DFT results

r²SCAN+rVV10 run on Au2TeS2 [C2/m], (10-1) face finished: electron work function = 4.99 eV
an optimally tuned hybrid with spin-orbit coupling run on LaCuTeS [P21/c] finished: computed band gap Eg = 0.99 eV
r²SCAN, for one domain at 0 K run on ordered Cd0.8Zn0.2S [R3m] finished: magnitude of the longitudinal piezoelectric coefficient d33 along c = 5.1 pC/N
r²SCAN run on YGeO [P4/nmm] finished: ρ_calc = 5.36 g/cm^3, ΔE vs. competing phases = 95 meV atom⁻¹, E_coh per atom = 5.90 eV atom⁻¹, DOS at EF = 0.24 per eV per atom